{"compound": "LaAg9Zn3", "space_group": "P-1, no. 2", "system": "neutral zinc self-interstitial, periodic cell with 26 atoms", "method": "DFT-PBEsol", "density of states within about 0.4 eV of the Fermi level [states/eV per atom]": 0.377}
{"compound": "Zr4Cr2Ti5Mn", "space_group": "Amm2, no. 38", "method": "HISS", "density of states within about 0.4 eV of the Fermi level [states/eV per atom]": 0.703}
{"compound": "MgCu9In2", "space_group": "C2/m", "method": "r2SCAN-L", "density of states within about 0.4 eV of the Fermi level [states/eV per atom]": 0.374}
{"compound": "HgGeSe", "space_group": "P3m1, no. 156", "method": "PBEsol+D3(BJ)", "density of states within about 0.4 eV of the Fermi level [states/eV per atom]": 0.246}
{"compound": "Ti2Nb4Co7", "space_group": "R3m, no. 160", "system": "hafnium replacing titanium (15-fold site), substitution level 1/8", "method": "DFT-r2SCAN", "density of states within about 0.4 eV of the Fermi level [states/eV per atom]": 1.061, "spin polarisation near the Fermi level [%]": -5.20, "net spin moment of the cell [μB]": 36.45, "largest spin moment on one atom [μB]": 1.831}
{"compound": "LaHg2Tl", "space_group": "Fm-3m", "system": "neutral Tl vacancy, 32-atom cell", "method": "PBEsol+D3(BJ)", "density of states within about 0.4 eV of the Fermi level [states/eV per atom]": 0.482}
{"compound": "In5AlN5As", "space_group": "P1, no. 1", "system": "zinc replacing indium (site 3 of 5), substitution level 1/10", "method": "DFT-PBEsol", "density of states within about 0.4 eV of the Fermi level [states/eV per atom]": 0.055}
{"compound": "Ca8BiSb5", "space_group": "I-4, no. 82", "system": "tin replacing antimony (site 1 of 2), substitution level 1/10", "method": "DFT-r2SCAN", "density of states within about 0.4 eV of the Fermi level [states/eV per atom]": 0.498}